Computed values

reaction Ru(CH2CHCHCH2)(PhEt)* → Ru(PhEt)* + CH2CHCHCH2* on Ru(0001) precovered with 7.5 NH per nm², 1.59 nm² cell, PhEt: ethylbenzene by rev-vdW-DF2 (remark: this method missed its lab check on clean surfaces' barriers; an adsorbate's ring lies on the surface, and has nearly left its metal; the layer has a lower arrangement that the search missed; the barrier may be far too high, as the path may not begin at the reactant's lowest pose; a lower path may have been missed; only an estimate, as no saddle converged) → activation barrier from the adsorbed reactant 1.86 eV
alpha-gallium nitride, molybdenum substituting for gallium (Mo_Ga), charge +1, spin 1, about C3v symmetry, nucleus: N with 4 Ga at 1.94 to 1.95 Å, 4.98 Å from the atom with the most spin, mean of 3 alike by HSE06 → principal ¹⁴N hyperfine value (smallest in size) 0.54 MHz, principal ¹⁴N hyperfine value (middle in size) 0.55 MHz, principal ¹⁴N hyperfine value (largest in size) 0.88 MHz, core-polarization part of the isotropic ¹⁴N hyperfine coupling -0.06 MHz